Crystal; Symmetry; System; Method; Remark; Result
Ca₃SeTe₂; P-6m2; -; GGA-PBE; -; "elastic constant C13 21.28 GPa; elastic constant C33 86.92 GPa; elastic constant C44 20.92 GPa"
Ge₂C; P-3m1; -; r²SCAN; -; volume 15.3 Å³ per atom
Al₂GeSiO₇; Cm; -; GGA-PBE; -; mean electron effective mass 0.45 electron masses
TiGe2TaO6; Fm-3m; at 4 GPa; GGA-PBEsol; -; volume 11.8 Å³ per atom
InTe; Fm-3m; -1% uniaxial strain along [001]; PBE+D3(BJ); -; lowest optical phonon at the zone centre (negative if imaginary) 84.90 cm⁻¹
CSi₇; P-4m2; -; GFN1-xTB (tight binding); -; volume 18.8 Å³ per atom
Mo₃TaS₆Se₂; Imm2; uniaxial strain ∥ [100]: -1%; AM05; -; computed band gap 0.00 eV
MoWSe₃Te; -; 2D form, -0.75% in-plane uniaxial strain perpendicular to the shortest lattice vector; HSE06@PBE; -; computed smallest direct gap 1.828 eV
MoHfN₂; P-6; uniaxial strain ∥ [0001]: +3%; r²SCAN; -; density of states within about 0.4 eV of the Fermi level 0.176 states/eV per atom
SnZrCa₂O₆; P4/mmm; external pressure of 5 GPa; PET-MAD-S 1.6+D3(BJ) (machine-learned potential); -; volume 13.0 Å³ per atom
GaPb₃PO₇; P6₃mc; -; PBE0@PBE; -; computed smallest direct gap 4.454 eV
GaIn₃Se₃S; -; 2D form, in-plane strain: +1.5%, biaxial; PET-OMAD-S (machine-learned potential); without LO-TO splitting; highest zone-center phonon frequency 286 cm⁻¹